Formula; Space group; System; Method; Spin polarization around the Fermi energy [%]; Maximum local spin moment [Bohr magnetons]
YFe2Ga2C; P4/mmm; V(C)^{0}, 24-atom cell; MGGAC; 9.32; 2.550